r2SCAN+U run on SrMnF5 in C2/c finished: 3d orbital population per Mn atom (occupied states) = 4.7, occupied Mn 3d band center relative to the valence band maximum = -3.46 eV, 2p orbital population per F atom (occupied states) = 5.7, occupied F 2p band center relative to the valence band maximum = -3.46 eV
DFT-r2SCAN run on BaAg₂In₆ in #123 finished: 5p orbital population per Ba atom (occupied states) = 6.0, mean energy of the filled barium 5p states measured from the Fermi level = -14.08 eV, 4d orbital population per Ag atom (occupied states) = 9.8, mean energy of the filled silver 4d states measured from the Fermi level = -5.00 eV, 5s orbital population per In atom (occupied states) = 1.3, mean energy of the filled indium 5s states measured from the Fermi level = -4.86 eV
DFT-r2SCAN run on MnIrPt₁₄ in #38 finished: 3d orbital population per Mn atom (occupied states) = 5.5, mean energy of the filled manganese 3d states measured from the Fermi level = -2.88 eV, 5d orbital population per Ir atom (occupied states) = 7.9, mean energy of the filled iridium 5d states measured from the Fermi level = -3.22 eV, 5d orbital population per Pt atom (occupied states) = 8.9, mean energy of the filled platinum 5d states measured from the Fermi level = -3.47 eV
r2SCAN+rVV10 run on Na₃P₃O₉·6H₂O in #2 finished: 1s orbital population per H atom (occupied states) = 0.4, occupied H 1s band center relative to the valence band maximum = -5.98 eV, 3p orbital population per P atom (occupied states) = 1.2, occupied P 3p band center relative to the valence band maximum = -5.36 eV, 2p orbital population per O atom (occupied states) = 5.0, occupied O 2p band center relative to the valence band maximum = -2.70 eV
r2SCAN+rVV10 run on YScBr₆ in #5 finished: 4d orbital population per Y atom (occupied states) = 1.7, 3d orbital population per Sc atom (occupied states) = 1.5, 4p orbital population per Br atom (occupied states) = 5.4, occupied Br 4p band center relative to the valence band maximum = -1.40 eV
DFT-r2SCAN run on ScZr in #59 finished: 3d orbital population per Sc atom (occupied states) = 1.8, mean energy of the filled scandium 3d states measured from the Fermi level = -0.93 eV, 4d orbital population per Zr atom (occupied states) = 3.2, mean energy of the filled zirconium 4d states measured from the Fermi level = -1.16 eV
DFT-r2SCAN run on stannite Cu2ZnGeS4 in I-42m finished: 4p orbital population per Ge atom (occupied states) = 2.2, 3p orbital population per S atom (occupied states) = 4.8, occupied S 3p band center relative to the valence band maximum = -4.34 eV
r2SCAN+rVV10 run on InSI in P21/c finished: 5s orbital population per In atom (occupied states) = 1.0, occupied In 5s band center relative to the valence band maximum = -5.65 eV, 5p orbital population per In atom (occupied states) = 1.5, 3p orbital population per S atom (occupied states) = 4.6, occupied S 3p band center relative to the valence band maximum = -2.10 eV, 5p orbital population per I atom (occupied states) = 5.2
DFT-r2SCAN run on Y₄Mg₃Fe₂ in #10 finished: 4d orbital population per Y atom (occupied states) = 2.4, mean energy of the filled yttrium 4d states measured from the Fermi level = -1.42 eV, 3d orbital population per Fe atom (occupied states) = 6.9, mean energy of the filled iron 3d states measured from the Fermi level = -2.17 eV
r2SCAN+rVV10 run on Cu₂GeSiTe₄ in #42 finished: 5s orbital population per Te atom (occupied states) = 1.8, mean energy of the filled tellurium 5s states measured from the Fermi level = -12.02 eV, 5p orbital population per Te atom (occupied states) = 4.4, mean energy of the filled tellurium 5p states measured from the Fermi level = -3.63 eV
DFT-r2SCAN run on ternary skutterudite Ge₃Ir₂S₃ in #148 finished: 3p orbital population per S atom (occupied states) = 4.4, occupied S 3p band center relative to the valence band maximum = -4.58 eV
r2SCAN+rVV10 run on BiGaTe in #6 finished: 4p orbital population per Ga atom (occupied states) = 1.9, 5s orbital population per Te atom (occupied states) = 1.7, occupied Te 5s band center relative to the valence band maximum = -11.19 eV, 5p orbital population per Te atom (occupied states) = 4.2, occupied Te 5p band center relative to the valence band maximum = -2.78 eV
r2SCAN+rVV10 run on GeBSe₄ in #88 finished: 4s orbital population per Ge atom (occupied states) = 1.3, mean energy of the filled germanium 4s states measured from the Fermi level = -10.10 eV, 4p orbital population per Ge atom (occupied states) = 2.3, 2p orbital population per B atom (occupied states) = 2.4, 4p orbital population per Se atom (occupied states) = 4.2, mean energy of the filled selenium 4p states measured from the Fermi level = -3.18 eV
DFT-r2SCAN run on Sr₂AcSbO₆ in #14 finished: 5p orbital population per Sb atom (occupied states) = 1.1, occupied Sb 5p band center relative to the valence band maximum = -3.84 eV, 2p orbital population per O atom (occupied states) = 5.1, occupied O 2p band center relative to the valence band maximum = -1.63 eV
DFT-r2SCAN run on Zr₃Fe₂Co in #65 finished: 4d orbital population per Zr atom (occupied states) = 3.2, mean energy of the filled zirconium 4d states measured from the Fermi level = -2.16 eV, 3d orbital population per Fe atom (occupied states) = 6.9, mean energy of the filled iron 3d states measured from the Fermi level = -1.57 eV, 3d orbital population per Co atom (occupied states) = 7.8, mean energy of the filled cobalt 3d states measured from the Fermi level = -2.23 eV
DFT-r2SCAN run on Fe₃Pd₁₂Ga in #123 finished: 3d orbital population per Fe atom (occupied states) = 6.3, mean energy of the filled iron 3d states measured from the Fermi level = -4.07 eV, 4d orbital population per Pd atom (occupied states) = 9.3, mean energy of the filled palladium 4d states measured from the Fermi level = -2.91 eV, 4s orbital population per Ga atom (occupied states) = 1.2, mean energy of the filled gallium 4s states measured from the Fermi level = -6.51 eV
DFT-r2SCAN run on SmAlO3 in Pnma finished: 5d orbital population per Sm atom (occupied states) = 1.2, occupied Sm 5d band center relative to the valence band maximum = -2.58 eV, 3p orbital population per Al atom (occupied states) = 0.6, occupied Al 3p band center relative to the valence band maximum = -3.79 eV, 2p orbital population per O atom (occupied states) = 5.0, occupied O 2p band center relative to the valence band maximum = -2.11 eV
DFT-r2SCAN run on Y₂RuGe in #11 finished: 4p orbital population per Ge atom (occupied states) = 3.0, mean energy of the filled germanium 4p states measured from the Fermi level = -2.71 eV
r2SCAN+U run on CaZnCoF₆ in #163 finished: 3d orbital population per Zn atom (occupied states) = 10, occupied Zn 3d band center relative to the valence band maximum = -4.01 eV, 3d orbital population per Co atom (occupied states) = 7.1, occupied Co 3d band center relative to the valence band maximum = -2.03 eV, 2p orbital population per F atom (occupied states) = 5.8, occupied F 2p band center relative to the valence band maximum = -3.81 eV
r2SCAN+U run on MnIn₂F₆ in #2 finished: 2p orbital population per F atom (occupied states) = 5.6, occupied F 2p band center relative to the valence band maximum = -4.53 eV
DFT-r2SCAN run on TaNbIr₂Sn₂ in #6 finished: 5d orbital population per Ta atom (occupied states) = 3.8, occupied Ta 5d band center relative to the valence band maximum = -2.14 eV, 4d orbital population per Nb atom (occupied states) = 4.1, occupied Nb 4d band center relative to the valence band maximum = -2.04 eV, 5d orbital population per Ir atom (occupied states) = 8.0, occupied Ir 5d band center relative to the valence band maximum = -3.00 eV
DFT-r2SCAN run on NaTbGeO₄ in #62 finished: 5d orbital population per Tb atom (occupied states) = 1.2, occupied Tb 5d band center relative to the valence band maximum = -2.25 eV, 4s orbital population per Ge atom (occupied states) = 0.5, occupied Ge 4s band center relative to the valence band maximum = -6.07 eV, 4p orbital population per Ge atom (occupied states) = 1.0, occupied Ge 4p band center relative to the valence band maximum = -3.29 eV
DFT-r2SCAN run on La₈MgCo₄ in #12 finished: 5d orbital population per La atom (occupied states) = 2.3, mean energy of the filled lanthanum 5d states measured from the Fermi level = -1.66 eV, 4f orbital population per La atom (occupied states) = 0.2, mean energy of the filled lanthanum 4f states measured from the Fermi level = -1.44 eV, 3d orbital population per Co atom (occupied states) = 8.0, mean energy of the filled cobalt 3d states measured from the Fermi level = -1.71 eV
r2SCAN+rVV10 run on C10H10Br2Cl4CuN2 in P-1 finished: 2p orbital population per N atom (occupied states) = 3.2, occupied N 2p band center relative to the valence band maximum = -7.14 eV, 1s orbital population per H atom (occupied states) = 0.6, occupied H 1s band center relative to the valence band maximum = -6.54 eV, 3d orbital population per Cu atom (occupied states) = 9.3, occupied Cu 3d band center relative to the valence band maximum = -1.88 eV